Simulation summary

HISS predicts that a Si dangling bond (backed by three Si) with N in place of the Si near the interface of SiO2 on Si0.75Ge0.25(001) strained to Si (0.8 Å into the Si0.75Ge0.25 from interface 2) (remark: one site in one model; shallow levels aren't counted) has a stable charge state q for EF anywhere in the Si0.75Ge0.25 band gap of 0.00 e.